Calculated properties

Ru2Re3O12 (space group Cmm2, orthorhombic) was studied in r2SCAN meta-GGA (remark: the magnetic order is undecided), where its highest magnetic moment on any atom equals 0.74 μB, its saturation magnetisation μ_0M_s equals 0.07 T and its abs(P(EF)) equals 19 %.

Within r2SCAN meta-GGA, RbHf9N10 (space group P-3m1, trigonal) is found to have a magnetic moment of 0.00 Bohr magnetons per atom.

Within r²SCAN+rVV10, Ba2ZnSi3 (space group P6/mmm) is found to have an E_f of -0.52 eV per atom.

Within r2SCAN meta-GGA, PaCo2Zn (space group Fm-3m, cubic) is found to have a modulus of rigidity (G) of 45 GPa and an elastic modulus of 123 GPa.

NiAs-type CoSb (space group P6_3/mmc, hexagonal) was studied in r2SCAN meta-GGA, where its energy of the lowest non-ferromagnetic order relative to the ferromagnetic state equals -13.8 meV per magnetic atom.

Within rev-vdW-DF2, Cs3Li2MgPSeS (space group P21/m) is found to have an E_f of -1.06 eV per atom.

The (010) surface of K3AgHgSb2 (space group Pc) was studied in r2SCAN meta-GGA, where its E_surf equals 0.25 J/m^2.

Within r2SCAN meta-GGA, Hf3AlN(130) surface (space group Cmcm, orthorhombic) is found to have an E_surf of 1.95 J/m^2.

Within r2SCAN meta-GGA, Ca2Al2O5 (space group Ima2, orthorhombic) is found to have an incompressibility of 155 GPa.

Hf12Co15Al32 (space group P4/mmm, tetragonal) was studied in r2SCAN meta-GGA, where its modulus of rigidity (G) equals 102 GPa and its elastic modulus equals 246 GPa.

Within HSE06 hybrid DFT, Ac2AlVO6 (space group Fm-3m, cubic) is found to have a calculated energy band gap of 2.68 eV.

Sc4Pt12Be (space group Im-3m, cubic) was studied in r2SCAN meta-GGA, where its E_f equals -1.09 eV per atom.

ZnNi12O6(OH)10F4 (space group C2/m, monoclinic) was studied in r²SCAN+U, where its crystal density equals 5.01 g/cm3 and its energy above the convex hull of competing phases equals 19 meV per atom.

C49 ZrSi2(021) surface (slab: large) was studied in r2SCAN meta-GGA, where its r²SCAN adsorption energy of H equals -0.63 eV.

FeRuP (space group P-62m) was studied in r2SCAN meta-GGA, where its incompressibility equals 238 GPa.

Within DFT (PBEsol), YRhAuSi (space group Cmcm, orthorhombic) is found to have a magnetic moment of 0.00 Bohr magnetons per atom.

A dilute Fe solute in B20 CoSi (space group P213) was studied in r2SCAN meta-GGA, where its enthalpy of solution of Fe substituting for Si equals 0.55 eV, its solution energy of Fe on the Si site at saturation equals 1.25 eV and its ΔV per Fe-for-Si substitution equals 3.1 Å³.

Hf8Ti24CuC20S16 (space group R-3m) (no spin) was studied in r2SCAN meta-GGA, where its volume equals 13.2 Å³ per atom.

Within r2SCAN meta-GGA, Ru as a dilute alloying solute in Nb11RuSi24 (space group C222, orthorhombic) is found to have an enthalpy of solution of the dopant of -0.80 eV, a dopant solution energy at the solubility limit of 0.90 eV, a change in supercell volume induced by a single dopant atom of -6.1 Å³ and a dopant–vacancy binding energy of 0.60 eV.

Within optB86b-vdW, InAsS (space group P3m1, trigonal) is found to have a volume of 25.6 Å³ per atom.

Within r2SCAN meta-GGA, TaPd10Cu4 (space group C2/m) is found to have an incompressibility of 184 GPa.

Na3Cu26 (space group P4/mmm, tetragonal) was studied in r²SCAN+rVV10, where its magnetic moment equals 0.00 Bohr magnetons per atom.

The (0001) surface of Ti3C2Sb (space group P-3m1) was studied in r2SCAN meta-GGA, where its E_surf equals 0.79 J/m^2.

Zr2Ni5Rh(122) surface (space group Amm2, orthorhombic) was studied in r2SCAN meta-GGA, where its E_surf equals 2.33 J/m^2.